We ran HSE06 on Ga3Al4N7 (space group R-3m) and found that its formation energy from the elements is -0.8 eV atom⁻¹.

We ran HISS on Sb_Te (next to 3 Ti) in TiPtTe4 (space group P-3m1) (substitution level 1/16) (remark: doubtful) and found that its density of states within about 0.4 eV of the Fermi energy is 0.160 states/eV per atom.

We ran PET-OMat-S (machine-learned potential) on Pb8SeS5Te2 (space group Fmm2) (remark: doubtful: the cell's symmetry or starting geometry may have kept it from a lower structure) and found that its mixing energy relative to Pb4Se3Te and Pb4S3Te in the Fmmm structure is 4.092 meV/atom.

When CaLaNiCu (space group Amm2) is calculated with HSE06, the calculated band gap is 0.0 eV.

We ran PBEsol on the Ga2BN3(100) surface (space group Imm2) (8.8 Å thick layer) and found that its surface energy per unit area is 1.5 J/m^2.

When Sr3InAlSi2 (space group Imm2) is calculated with SOGGA, the density of states within about 0.2 eV of the Fermi energy is 0.310 states/eV per atom.

We ran DD-r2SCANH on Bi4CN35 (space group P1) and found that its calculated E_LUMO − E_HOMO is 2.424 eV and its highest spin magnetic moment among all atomic sites is 0.269 Bohr magnetons.

We ran rev-vdW-DF2 on the (110) surface of La5As4Bi (space group I4/mmm) (6.2 Å film) (remark: doubtful) and found that its work function φ is 3.7 eV.

We ran HSE06 on the (11-20) surface of RuRh3Co2 (space group P3m1) (4.0 Å film) and found that its density of states within about 0.2 eV of the Fermi energy is 0.348 states/eV per atom, its spin polarisation in the vicinity of the Fermi level is -7.81 % and its highest spin magnetic moment among all atomic sites is 2.258 Bohr magnetons.

When L12 CrNi3 is calculated with LDA (VWN), the density of states within about 0.4 eV of the Fermi energy is 1.250 states/eV per atom, the spin polarisation in the vicinity of the Fermi level is 66.11 % and the highest spin magnetic moment among all atomic sites is 1.914 Bohr magnetons.

We ran BLYP+D3(BJ) on LaBrI2 (space group P2_1/m) (remark: doubtful: it includes the strain energy of another functional's geometry) and found that its formation energy from the elements is -2.3 eV atom⁻¹.

When the MoCoNi2(100) surface (space group I4/mmm) (8.7 Å thick layer) is calculated with mBEEF (remark: doubtful: it includes the strain energy of another functional's geometry), the surface energy per unit area is 2.8 J/m^2.